First-principles data

Compound & Space group & System & Theory & Remark & Result \\
\hline
Si(100)-2×1:H, with a single H on every dimer atom & - & Si2H6 adsorbed, slab cell with a surface area of 1.18 nm² & transition-state theory on rev-vdW-DF2//r2SCAN+rVV10 & not checked against measurements & log10 k$_{des}$ (k$_{des}$ in s⁻¹) for desorption of the intact molecule at 150 °C 12.6 \\
HfZrO4 & Pc & Ga on Hf's site, polar orthorhombic phase, Hf and Zr in alternate (001) planes, charge -2, spin 1/2, about C1 symmetry, nucleus: O with 1 Ga at 1.99 Å and 2 Zr at 2.01 to 2.13 Å, 1.99 Å from the atom with the most spin & HSE06 & this charge is never the stable one & smallest-magnitude principal value of the ¹⁷O hyperfine tensor -32.1 MHz; ¹⁷O principal hyperfine coupling constant (middle by magnitude) -32.3 MHz; largest-magnitude principal value of the ¹⁷O hyperfine tensor -46.5 MHz; core correction A$_{1c}$ to the ¹⁷O Fermi-contact hyperfine coupling 3.19 MHz \\
Si$_{0.5}$Ge$_{0.5}$(100)(2×1) at 1 ML H coverage (one H on each dimer atom) & - & reaction Ge-H* + PCl3 → Ge-Cl* + PHCl2, slab cell with a surface area of 1.22 nm² & r2SCAN+rVV10 & one random arrangement of the alloy & interatomic distance across the newly formed Ge–Cl bond in the relaxed product 2.19 Å \\
monoclinic HfO2 & P21/c & interstitial Fe, charge +3, spin 3/2, about Ci symmetry, nucleus: O with 3 Hf at 2.07 to 2.08 Å, 3.63 Å from the atom with the most spin, mean of 2 alike & HSE06 & the sign means little, as η is near 1 & ¹⁷O nuclear quadrupole coupling e²Qq/h 0.87 MHz; η$_{EFG}$ 0.99 \\
methylated amorphous SiO$_2$ with 2.8 Si-CH$_3$/nm² and 1.4 OH/nm² (model of SiOCH) & - & reaction OH* + PhSH → SPh* + H2O (PhSH = benzenethiol), lateral cell area 1.45 nm², under 10 Pa of gas & transition-state theory on ωB97M-V//r2SCAN+rVV10 & r2SCAN+rVV10 missed its lab check on sticking probabilities; one patch of a glass that a learned potential made; the slab may have a lower form & Arrhenius E$_a$ of the reaction from the adsorbed state at 250 °C 1.92 eV; log10 of the rate constant from the adsorbed state in s⁻¹ at 250 °C -6.8; log10 of the rate constant of the reverse reaction in s⁻¹ at 250 °C 2.7; decadic logarithm of the reaction probability per incident molecule at 250 °C -16.4 \\
IGZO & R3m & niobium substitutional on zinc, ordered approximant, net defect charge +3 e, 1×10²⁶ defects/m³, e-ph scattering omitted & HSE06 (partly with r2SCAN force constants) + T-matrix and Boltzmann transport & the same calculation in r2SCAN missed its lab check on dopants that give free carriers; the defect's scattering is probably a little low; the real, disordered material conducts heat much less well & lattice thermal conductivity perpendicular to the c axis at room temperature 19.9 W/mK; lattice contribution to the thermal conductivity in the c direction at room temperature 13.7 W/mK \\
Nb at the hcp Ru Σ7 (21-30)[0001] symmetric tilt GB & - & Γ = 1/0.61 atoms/nm² & r2SCAN & only its sign was checked against measurements; the host has moments that may be an artifact & Δ(2γ_int) per solute atom in the Rice-Wang model, solute at its most stable site on either fracture surface (negative = embrittling) 0.33 eV; work of separation with solute minus that without, per area (solute at the most stable site of either fracture surface) 0.09 J/m² \\
clean α-Al$_2$O$_3$(0001) & - & surface Al atom (bonded to 3 O, and to O of the adsorbate; 0.3 Å above the adsorbate-free surface's top heavy atom) beside intact adsorbed CO2, surface coverage 0.73 nm⁻² & r2SCAN ΔSCF on r2SCAN+rVV10 geometries & - & Al 2p3/2 core-level shift with respect to the substrate line 0.42 eV; initial-state contribution to the Al 2p3/2 core-level shift relative to the substrate peak -0.05 eV; core-hole screening contribution to the Al 2p3/2 BE shift relative to the substrate signal 0.47 eV \\
the gas-phase reaction Si(CH3)3(OCH3) + SiH(NH2)3 → SiH(CH3)3 + Si(NH2)3(OCH3) & - & second reactant: a molecular model of a hydride on nitride; surface modeled: silicon nitride & CCSD(T)//ωB97X-D3(BJ) & not checked against measurements & enthalpy of reaction at 298 K -14.0 kJ/mol \\
gas-phase reaction Al(CH3)3 + Si(NH2)(OSiH3)3 → Al(CH3)2(NH2) + Si(CH3)(OSiH3)3 & - & second reactant: a molecular model of an amino group on oxide; surface modeled: silicon oxynitride & transition-state theory with Eckart tunneling on ωB97M-V//ωB97X-D3(BJ) & not checked against measurements & decadic logarithm of the reaction rate constant in cm³ per molecule per second at 100 °C in the high-pressure limit -21.7; decadic logarithm of the reaction rate constant in cm³ per molecule per second at 200 °C in the high-pressure limit -20.8; decadic logarithm of the reaction rate constant in cm³ per molecule per second at 300 °C in the high-pressure limit -20.1; decadic logarithm of the reaction rate constant in cm³ per molecule per second at 400 °C in the high-pressure limit -19.7 \\
α-PbO2-type TiO2 with 4 Y for Ti and 2 O vacancies in 8 formula units & - & stress-free, lowest-energy arrangement identified & PBEsol & the same calculation in r2SCAN+rVV10 missed its lab check; the rutile cell is probably only metastable; the α-PbO2-type cell is probably only metastable; these methods wrongly put other TiO2 phases below rutile; the α-PbO2-type cell's phonons weren't tested & E$_{rel}$ (rutile reference) -22.5 meV per formula unit \\
clean Mo(110) & - & reaction C6H17N2Si* + H2 → SiMe2(NMe2)2 + H* at a full inhibitor layer of bis(dimethylamino)dimethylsilane (bound by SiMe2(NMe2)2 → SiC6H17N2* + ½ H2; 2.0 per nm²), lateral cell area 1.54 nm², under 10 Pa of gas & transition-state theory on r2SCAN+rVV10 & this method missed its lab check on layers' densities and losses; a barrierless path may exist; a higher saddle may lie on the way & log10 of the rate constant of the reverse reaction in s⁻¹ at 250 °C 10.6; decadic logarithm of the reaction probability per incident molecule at 250 °C -1.9 \\
gaseous RuF3Cl & - & name: chlorotrifluororuthenium & r2SCAN-D4//ωB97X-D3(BJ) & a ground state's spin is unsure & electronic energy difference (singlet minus quintet) 0.63 eV; spin-state splitting E$_{triplet}$ − E$_{quintet}$ (no ZPE) 0.45 eV \\
a-Si$_3$N$_4$ with 4.3 NH$_2$/nm² and 4.3 NH/nm² & - & reaction N-H* + SiMe2(nOct)(NMe2) → N-SiMe2(nOct)* + HNMe2 (SiMe2(nOct)(NMe2) = (dimethylamino)dimethyl(octyl)silane), slab cell with a surface area of 2.33 nm² & HSE06-D3(BJ)//r2SCAN+rVV10 & not checked against measurements; its edge-sharing tetrahedra may be unusually reactive; one patch of a glass that a learned potential made; the slab has a lower form & ΔE$_{rxn}$ (separated reactants → adsorbed products) -1.60 eV; E(separated products) − E(separated reactants) -1.03 eV; byproduct desorption energy, E$_{des}$ 0.57 eV \\
substitutional W on Ni sites at the Σ3 (112)[1-10] STGB in CsCl-structured NiAl & - & GB solute coverage = 2.49 atoms nm⁻² & r2SCAN + Landauer transport & this method missed its lab check on pure metals' clean boundaries; may not be converged & segregation-induced change in GB specific resistance 0.448 fΩ m²; RA product 0.739 fΩ m²; mean electron reflection probability 43.6 %; area-normalised Landauer conductance, G/A 0.5903 ×10¹⁵ S/m² \\
4H-carborundum & P6$_3$mc & chromium substitutional on silicon, k configuration on the Si sublattice, M(q = 0) = 2 μ_B, M(q = -1) = 3 μ_B & DD-r2SCAN & - & ΔQ (0/-1) 0.77 amu^½ Å; ΔR$_{max}$ between charge states 0 and -1 0.11 Å \\
the reaction CNC(CH3)NCHO* + O* → CNC(CH3)NCO* + OH* on Ir(111) & - & - & r2SCAN+rVV10//rev-vdW-DF2 & the same calculation in rev-vdW-DF2 missed its lab check & energy barrier measured from the isolated adsorbed reactants 2.48 eV \\
GaAs (F-43m) with 6.25% of the Ga atoms replaced by Be (1.4×10²¹ cm⁻³) & - & periodic dopants in the neutral charge state, lattice vectors of the r2SCAN-relaxed undoped host, spin-orbit effects omitted & TASK on r2SCAN geometries & the same calculation in HSE06 missed its lab check & absorption-edge blueshift 0.705 eV; hole optical mass 0.434 m_e; unscreened plasma energy ħω_p 2.09 eV \\
gas-phase dissociative ionization e⁻ + Mo(PhEt)(CO)3 → Mo(PhEt)(CO)2⁺ + CO + 2 e⁻ & - & PhEt: ethylbenzene & PBE0-D3(BJ)//ωB97X-D3(BJ) & not checked against measurements & thermochemical onset at 0 K 9.08 eV \\
aqueous half-reaction [MoO2(H2O)4]²⁺ + H⁺ + e⁻ ⇌ [MoO(OH)(H2O)4]²⁺ & - & - & ωB97M-V/C-PCM//B3LYP-D4 with no outer waters & the same calculation in ωB97M-V/SMD missed its lab check & standard half-cell reduction potential versus SHE 0.73 V \\
the reaction IrCl(CO)3* + AlCl3* → Ir(CO)3* + AlCl4* on Al/Ir-terminated IrAl(110) & - & - & harmonic transition-state theory on r2SCAN+rVV10//rev-vdW-DF2 & the same calculation in rev-vdW-DF2 missed its lab check on barriers; only an estimate, as no saddle converged; further bonds break past the saddle & log10 of the site-normalized forward rate constant in s⁻¹ at unit coverages, 200 °C 10.2; log10 of the site-normalized forward rate constant in s⁻¹ at unit coverages, 300 °C 10.7; log10 of the site-normalized forward rate constant in s⁻¹ at unit coverages, 400 °C 11.0; log10(k$_{rev}$/s⁻¹) at 300 °C, per site at unit coverages 9.8 \\
gaseous GeMe3(NEtMe) & - & name: (ethylmethylamino)trimethylgermane & ωB97M-V//ωB97X-D3(BJ) & - & N 2p contribution to the orbital from which the electron is removed in vertical ionisation 70 %; C 2p contribution to the orbital from which the electron is removed in vertical ionisation 14 %; H 1s contribution to the orbital from which the electron is removed in vertical ionisation 12 %; root-mean-square (RMS) radius of the orbital from which the electron is removed in vertical ionization 1.7 Å \\
amorphous In-Ga oxide (In:Ga = 1:5) & - & O atom (bonded to 3 Ga; 2.56 Å from the defect) at an O vacancy holding one H (charge -1; as H on metal; the missing O was bonded to 3 Ga; nearest metals Ga at 1.9 Å, Ga at 2.0 Å, Ga at 2.6 Å, Ga at 3.2 Å and Ga at 3.4 Å) & r2SCAN & such values missed their lab check; a learned potential made the glass; metals trap two of the electrons, and in HSE06 such forms are almost never as stable as charge +1 & C_Q(¹⁷O) 4.89 MHz; quadrupolar asymmetry 0.63 \\
gas-phase negative ion formation via e⁻ + CF$_3$NO → CF$_3$N⁻ + O & - & parent molecule: trifluoronitrosomethane & B2GP-PLYP-D3(BJ)//ωB97X-D3(BJ) & not checked against measurements & thermochemical onset at 0 K 2.49 eV \\